[MACE-MPA-0 (machine-learned potential)] Ru6CoCu (#200): volume per atom = 13.7 Å³ per atom